Crystal  Space group  expt.  Functional  Result
MnV3(PO4)6  P1  -  r²SCAN+U  magnetic moment on the manganese atom 2.59 Bohr magnetons
Sc₄SiSe₃  I4/mmm, No. 139  -  r2SCAN meta-GGA  R at λ = 450 nm 34 %; R at λ = 550 nm 34 %; R at λ = 633 nm 33 %; R at λ = 650 nm 33 %
Tl₃Sc₃HfS₈  R3̄m, No. 166  -  r2SCAN meta-GGA  hole effective mass in the ab plane 1.0 m_0; m*h,∥c 0.18 m_0
BaSr2WN4  Pbca  -  r2SCAN meta-GGA  barium electric field gradient (Vzz) 7.89 ×10²¹ V/m²; EFG asymmetry parameter η at the Ba site 0.78; Ba quadrupolar coupling constant CQ (absolute value) 45.0 MHz; highest Ba NQR frequency 24.7 MHz; tungsten electric field gradient (Vzz) -4.82 ×10²¹ V/m²; EFG asymmetry parameter η at the W site 0.63
olivine-type Mg2SiS4  Pnma  -  r²SCAN shifted to the HSE06 gap  refractive index na at 589 nm 2.22; nb(589 nm) 2.22; n (E ∥ c, λ = 589 nm) 2.29
VHTe₂  R3m, No. 160  -  r²SCAN+rVV10  vanadium electric field gradient (Vzz) -1.68 ×10²¹ V/m²; EFG asymmetry parameter η at the V site 0.00; V quadrupolar coupling constant CQ (absolute value) 2.11 MHz; highest V NQR frequency 0.452 MHz; hydrogen electric field gradient (Vzz) -0.40 ×10²¹ V/m²; EFG asymmetry parameter η at the H site 0.00
Ti₃O₅F  P1̄, No. 2  -  r²SCAN+U  conduction-band density-of-states effective mass 4.5 m_0; effective conduction band density of states (300 K) 2.4e+20 per cm³; energy separation to the next conduction band of the same spin 0.05 eV; opposite-spin CB edge relative to the overall CB minimum 0.06 eV; hole effective mass mp* 4.5 m_0; valence-band density-of-states effective mass 3.8 m_0
LiFeF₄  C2/c, No. 15  -  r²SCAN+U shifted to the HSE06 gap  n(0) 1.45; ε∞ 2.11; refractive index at a wavelength of 589 nm 1.47; optical birefringence (λ → ∞) 0.012; birefringence Δn at 589 nm 0.014; Abbe number 38
KPuCl5  C2/c  -  r²SCAN+rVV10 shifted to the HSE06 gap  n(0) 1.79; ε∞ 3.21; refractive index at a wavelength of 589 nm 1.85; optical birefringence (λ → ∞) 0.080; birefringence Δn at 589 nm 0.081; direct optical absorption onset E_onset at 1 μm⁻¹ 2.70 eV
CaCd₅O₆  C2/m, No. 12  -  r2SCAN meta-GGA  per-atom electron population of the occupied Cd(4d) states 9.9; normalized first moment of the occupied Cd 4d projected density of states about the VBM -6.72 eV; per-atom electron population of the occupied O(2p) states 5.3; normalized first moment of the occupied O 2p projected density of states about the VBM -1.99 eV
3R-GaSe  -  GaSe (phase not stated): hole mass = 0.8 m_e (in the basal plane), hole mass = 0.07 m_e (single crystal, along c, 77 K, near valence band edge, from WKB analysis of decay constant in the gap, tunnelling J-V analysis)  r²SCAN+rVV10  hole effective mass in the ab plane 1.6 m_0; m*h,∥c 0.15 m_0
Ti2TaAu  P4/mmm  -  r2SCAN meta-GGA  titanium electric field gradient (Vzz) 1.54 ×10²¹ V/m²; EFG asymmetry parameter η at the Ti site 0.00; Ti quadrupolar coupling constant CQ (absolute value) 9.21 MHz; highest Ti NQR frequency 1.97 MHz; tantalum electric field gradient (Vzz) 27.0 ×10²¹ V/m²; EFG asymmetry parameter η at the Ta site 0.00
HfTi  Cmcm  -  r2SCAN meta-GGA  density of states at the Fermi energy 0.87 per eV per atom
Y₂Ni₃Si  P6₃/mmc, No. 194  -  r2SCAN meta-GGA  atomic volume 15.5 Å3/atom
Pd₂PtSn₄  R3̄m, No. 166  -  r2SCAN meta-GGA  atomic volume 21.2 Å3/atom
C₃H₆N₄O₅  P2₁/c, No. 14  -  r²SCAN+rVV10  per-atom electron population of the occupied N(2p) states 2.5; normalized first moment of the occupied N 2p projected density of states about the VBM -5.32 eV